Task: estimate the r2SCAN+rVV10 result for Bi substituting for Se (Bi_Se) in Rb2CdSe2O6 (space group No. 166) (1 of 6 replaced).
Answer: total spin moment per cell 1 Bohr magnetons and largest local magnetic moment (spin contribution) 0.242 Bohr magnetons

Q: What does r2SCAN give for the (001) surface of ZrTiN (space group No. 12) (14.8 Å thick layer)?
A: The ⟨dNN⟩ is 2.126 angstrom, the film thickness (nucleus to nucleus) is 12.40 angstrom and the smallest interatomic separation is 2.030 angstrom.